O_i at the Ga core of the perfect 60° dislocation in GaAs (#216) (Burgers vector 1/2⟨110⟩, line along ⟨110⟩, glide plane (111), core structure: glide set, with a 5/7 ring and a single period, one defect per 16.0 Å of line) was studied in r²SCAN, where its nearest-neighbor distance of O at the dislocation core, charge state 0 equals 1.83 angstrom, its Löwdin atomic charge of O at the dislocation core (defect charge state 0) equals -0.69 e, its lowest-energy site to core center distance (q = 0) equals 0.8 angstrom and its excess Voronoi volume, in the undecorated dislocation core, of the lowest-energy site for defect charge 0 equals 4.9 %.